PET-MAD-S 1.6 (machine-learned potential) predicts that Hf1 N4 W3 (C2/m) has a formation energy from the elements of -0.63 eV/atom. HSE predicts that La3Au2Si4 (C2/m) has a formation energy from the elements of -0.91 eV/atom. GGA-PBEsol predicts that Cr2 Ni1 Se6 Ti1 (R3) has a formation energy from the elements of -0.58 eV/atom. rev-vdW-DF2 predicts that C1 Co1 Mg1 Rh2 (P4/mmm) has a formation energy from the elements of -0.21 eV/atom. PET-OMat-S (machine-learned potential) gives Cr1 Ir5 (P-62m) a formation energy from the elements of -0.12 eV/atom. r²SCAN+rVV10 gives Al3B4N4P3 (Imm2) a formation energy from the elements of -0.44 eV/atom. PET-OMAD-S (machine-learned potential) gives Au2In2Bi (P3m1) a formation energy from the elements of -0.03 eV/atom. SG4 predicts that Se8 Ta1 W3 (P-6m2) (remark: doubtful: it includes the strain energy of another functional's geometry) has a formation energy from the elements of -0.65 eV/atom.